Computed values

Formula, Symmetry, Case, Method, Remark, Effective formation energy at 300 °C and exact stoichiometry [eV]
ScAl, Pm-3m, vacancy on the Sc sublattice (VSc), PBEsol, the same calculation in r2SCAN missed its lab check on diffusion in compounds, 0.78